DFT results

r2SCAN+SOC predicts that L12 TiIr3 (Pm-3m) (remark: not checked against measurements) has a Sharvin conductance per unit area through the (001) plane of 0.880 ×10¹⁵ S/m², a Sharvin conductance per unit area through the (110) plane of 0.859 ×10¹⁵ S/m², a Sharvin conductance per unit area through the (111) plane of 0.862 ×10¹⁵ S/m² and an average Sharvin conductance per unit area over all plane orientations of 0.869 ×10¹⁵ S/m².
r2SCAN+SOC gives Heusler SnCuRh$_{2}$ (Fm-3m) (geometry optimized at the r²SCAN level) a Sharvin conductance per unit area through the (001) plane of 0.581 ×10¹⁵ S/m², a Sharvin conductance per unit area through the (110) plane of 0.531 ×10¹⁵ S/m² and a Sharvin conductance per unit area through the (111) plane of 0.550 ×10¹⁵ S/m².
r²SCAN predicts that Ga (gallium) (Cmcm) (remark: not checked against measurements; the lattice has imaginary phonons at 295 K in one or more functionals) has a Sharvin conductance per unit area through the (001) plane of 1.22 ×10¹⁵ S/m², a Sharvin conductance per unit area through the (100) plane of 0.898 ×10¹⁵ S/m², a Sharvin conductance per unit area through the (010) plane of 0.971 ×10¹⁵ S/m², a Sharvin conductance per unit area through the (110) plane of 0.915 ×10¹⁵ S/m², a Sharvin conductance per unit area through the (101) plane of 1.09 ×10¹⁵ S/m² and a Sharvin conductance per unit area through the (011) plane of 1.15 ×10¹⁵ S/m².
HSE06 predicts that K2Cu5Te5 (Cmcm) (r2SCAN structure, axes a < b < c) (remark: without dispersion, so weakly bound layers or chains may lie too far apart) has a Sharvin conductance per unit area through the (001) plane of 0.0503 ×10¹⁵ S/m², a Sharvin conductance per unit area through the (100) plane of 0.275 ×10¹⁵ S/m², a Sharvin conductance per unit area through the (010) plane of 0.0135 ×10¹⁵ S/m², a Sharvin conductance per unit area through the (110) plane of 0.267 ×10¹⁵ S/m², a Sharvin conductance per unit area through the (101) plane of 0.269 ×10¹⁵ S/m² and a Sharvin conductance per unit area through the (011) plane of 0.0356 ×10¹⁵ S/m².
HSE06 gives the Nb-Ga-Sn compound Nb$_{5}$GaSn$_{2}$ (I4/mcm) (geometry optimized at the r²SCAN level) a Sharvin conductance per unit area through the (001) plane of 0.407 ×10¹⁵ S/m², a Sharvin conductance per unit area through the (100) plane of 0.270 ×10¹⁵ S/m², a Sharvin conductance per unit area through the (110) plane of 0.272 ×10¹⁵ S/m², a Sharvin conductance per unit area through the (101) plane of 0.398 ×10¹⁵ S/m² and a Sharvin conductance per unit area through the (111) plane of 0.384 ×10¹⁵ S/m².
r²SCAN predicts that the Y-Rh-Sn compound Y$_{2}$Rh$_{3}$Sn$_{5}$ (Cmc2$_{1}$) (r²SCAN meta-GGA geometry, axes labelled b, c, a from longest to shortest) has a Sharvin conductance per unit area through the (111) plane of 0.467 ×10¹⁵ S/m².
r²SCAN gives cubic Sn$_{3}$Y (geometry optimized at the r²SCAN level) a Sharvin conductance per unit area through the (001) plane of 0.841 ×10¹⁵ S/m², a Sharvin conductance per unit area through the (110) plane of 0.811 ×10¹⁵ S/m² and a Sharvin conductance per unit area through the (111) plane of 0.805 ×10¹⁵ S/m².
r2SCAN+SOC gives the Y-Cu-Al compound YCuAl (P-62m) (geometry optimized at the r²SCAN level) a Sharvin conductance per unit area through the (0001) plane of 0.530 ×10¹⁵ S/m², a Sharvin conductance per unit area through the (10-10) plane of 0.448 ×10¹⁵ S/m², a Sharvin conductance per unit area through the (11-20) plane of 0.449 ×10¹⁵ S/m² and a Sharvin conductance per unit area through the (10-11) plane of 0.564 ×10¹⁵ S/m².
r2SCAN+SOC predicts that beta-AlLuB$_{4}$ (r²SCAN geometry, c < a < b setting) has a Sharvin conductance per unit area through the (001) plane of 0.492 ×10¹⁵ S/m², a Sharvin conductance per unit area through the (100) plane of 0.266 ×10¹⁵ S/m², a Sharvin conductance per unit area through the (010) plane of 0.221 ×10¹⁵ S/m², a Sharvin conductance per unit area through the (110) plane of 0.265 ×10¹⁵ S/m², a Sharvin conductance per unit area through the (101) plane of 0.459 ×10¹⁵ S/m² and a Sharvin conductance per unit area through the (011) plane of 0.468 ×10¹⁵ S/m².
r²SCAN gives the La-Ni-In compound La$_{2}$Ni$_{2}$In (Pbam) (r²SCAN geometry, c < a < b setting) a Sharvin conductance per unit area through the (001) plane of 0.428 ×10¹⁵ S/m², a Sharvin conductance per unit area through the (100) plane of 0.260 ×10¹⁵ S/m², a Sharvin conductance per unit area through the (010) plane of 0.308 ×10¹⁵ S/m², a Sharvin conductance per unit area through the (110) plane of 0.277 ×10¹⁵ S/m², a Sharvin conductance per unit area through the (101) plane of 0.401 ×10¹⁵ S/m² and a Sharvin conductance per unit area through the (011) plane of 0.427 ×10¹⁵ S/m².
LAK gives Ta$_{2}$OsB$_{2}$ (tantalum osmium boride) (P4/mnc) (geometry optimized at the r²SCAN level) a Sharvin conductance per unit area through the (001) plane of 0.433 ×10¹⁵ S/m², a Sharvin conductance per unit area through the (100) plane of 0.405 ×10¹⁵ S/m², a Sharvin conductance per unit area through the (110) plane of 0.395 ×10¹⁵ S/m², a Sharvin conductance per unit area through the (101) plane of 0.424 ×10¹⁵ S/m² and a Sharvin conductance per unit area through the (111) plane of 0.419 ×10¹⁵ S/m².
HSE06 predicts that the Y-Pd compound YPd (Cmcm) (r²SCAN meta-GGA geometry, axes labelled b, c, a from longest to shortest) has a Sharvin conductance per unit area through the (001) plane of 0.739 ×10¹⁵ S/m², a Sharvin conductance per unit area through the (100) plane of 0.546 ×10¹⁵ S/m², a Sharvin conductance per unit area through the (010) plane of 0.393 ×10¹⁵ S/m², a Sharvin conductance per unit area through the (110) plane of 0.550 ×10¹⁵ S/m², a Sharvin conductance per unit area through the (101) plane of 0.677 ×10¹⁵ S/m² and a Sharvin conductance per unit area through the (011) plane of 0.694 ×10¹⁵ S/m².